Task: estimate the r²SCAN result for La₃Al₄O₇ (I4/mmm).
Answer: theoretical density 5.83 g/cm³, signed distance to the hull of all other phases (positive above) 217 meV per atom, cohesive energy (E_coh) 6.17 eV/atom and Fermi-level density of states 0.26 per eV per atom

Q: What does r²SCAN+rVV10 give for CaGe₂As₂ (R3̄m)?
A: The theoretical density is 5.02 g/cm³, the signed distance to the hull of all other phases (positive above) is 93 meV per atom, the cohesive energy (E_coh) is 3.78 eV/atom and the Fermi-level density of states is 0.04 per eV per atom.

Task: estimate the r²SCAN+U result for MgV₃O₇ (Pmmn).
Answer: theoretical density 3.65 g/cm³ and signed distance to the hull of all other phases (positive above) 32 meV per atom

Task: estimate the r²SCAN result for Ruddlesden-Popper Ba2SnO4 (I4/mmm).
Answer: theoretical density 6.60 g/cm³, signed distance to the hull of all other phases (positive above) -30 meV per atom and cohesive energy (E_coh) 5.28 eV/atom
In the lab, Ba2SnO4 (I4/mmm) shows a density of 6.4 g/cm³ (nanostructure, experimental, nanocrystalline powder, hydrostatic in toluene).

Q: What does r²SCAN+rVV10 give for KSr2Bi (Cmcm)?
A: The theoretical density is 3.78 g/cm³ and the cohesive energy (E_coh) is 2.40 eV/atom.

Task: estimate the vdW-DF3-opt2 result for ZnTc₂O₈ (zinc pertechnetate) (P3̄).
Answer: theoretical density 3.76 g/cm³ and signed distance to the hull of all other phases (positive above) -82 meV per atom

Task: estimate the r²SCAN+D4 result for W₂MoB₃ (Cmcm).
Answer: theoretical density 13.39 g/cm³, signed distance to the hull of all other phases (positive above) 11 meV per atom and Fermi-level density of states 0.41 per eV per atom

Q: What does r²SCAN give for Na₂MnO₂ (Immm)?
A: The theoretical density is 3.42 g/cm³ and the cohesive energy (E_coh) is 3.91 eV/atom.